Simulation summary

substitutional P on a threefold-coordinated Si site with three Si neighbors near the Al$_2$O$_3$/Si(001) interface, 0.9 Å deep in Si, interface 1, top Al$_2$O$_3$/Si(001) interface by HISS (remark: one site in one model; not checked against measurements) → passivation reaction energy (negative if exothermic) exchanging atoms with black P and Si (Fermi level at mid-gap of Si) -1.66 eV
Si dangling bond (backed by three N) with P in place of the Si near the interface of Si3N4 on the polar faces of GaN, amorphous Si$_3$N$_4$ on GaN(000$\bar{1}$) (N face), interface no. 2, 1.0 Å from the interface into the Si$_3$N$_4$ by HSE (remark: one site in one model; not checked against measurements) → passivation reaction energy (negative if exothermic) exchanging atoms with black P and Si (Fermi level at mid-gap of GaN) 2.15 eV
Si dangling bond (backed by two Si and one O) with P in place of the Si near the interface of HfO2/SiO2 on Si(001), 0.6 Å deep in Si, interface 1, top SiO$_2$/Si(001) interface by HISS (remark: one site in one model; not checked against measurements) → passivation reaction energy (negative if exothermic) exchanging atoms with black P and Si (Fermi level at mid-gap of Si) -0.36 eV
a Si dangling bond (backed by one Ge, one O and one Si) with P in place of the Si near the interface of HfO2/SiO2 on Si0.75Ge0.25(001) strained to Si, 0.6 Å into the Si0.75Ge0.25 from interface 1, the upper (001) face of Si0.75Ge0.25 against SiO2 by HISS (remark: one site in one model; not checked against measurements) → passivation reaction energy (negative if exothermic) exchanging atoms with black P and Si (Fermi level at mid-gap of Si0.75Ge0.25) -0.28 eV
Si dangling bond (backed by two N and one O) with P in place of the Si near the interface of Si4O5N2 on Si(001), z = 1.9 Å into amorphous Si$_4$O$_5$N$_2$, with z = 0 at interface 1 by HISS (remark: one site in one model; not checked against measurements) → passivation reaction energy (negative if exothermic) exchanging atoms with black P and Si (Fermi level at mid-gap of Si) 1.27 eV